DFT results

* α-cristobalite SiO₂(101) with a single-silanol density of 4.9 nm⁻², band of the umbrella of SiH3 bonded to O (mixed with the O-Si stretch of SiH3 bonded to O; the lower in wavenumber of 2 such; one mode per cell) at the reacting site after the step Hf-O-H* + SiH3(NiPr2) → Hf-O-SiH3* + HNiPr2 (earlier: HfCl4 binds at O-H and loses Cl as HCl, then H2O replaces the grafted group's Cl with OH, releasing HCl (three times)), 1.6 nm² per periodic cell: r2SCAN+rVV10 (remark: the product may have lower forms) contribution of the assigned motion to the band 62 %
* bare Si(001)-2×1, band of the scissor of SiH2 bonded to Ge and Si (mixed with the scissor of SiH2 bonded to Si; one mode per cell) at the reacting site after the step Si2H6(g) → Si2H5* + H* (at the two atoms of one dimer (bare Si and bare Ge)), 2.4 nm² per periodic cell: r2SCAN+rVV10 (remark: the product may have lower forms) contribution of the assigned motion to the band 71 %
* β-Si₃N₄(0001) (NH₂: 6.0 nm⁻², NH: 6.0 nm⁻²), band of the bend of NH bonded to two Si (the highest in wavenumber of 3 such; one mode per cell) at the reacting site after the step N-H* + SiMe2(NMe2)2 → N-SiMe2(NMe2)* + HNMe2, 1.5 nm² per periodic cell: r2SCAN+rVV10 (remark: the product may have lower forms) contribution of the assigned motion to the band 79 %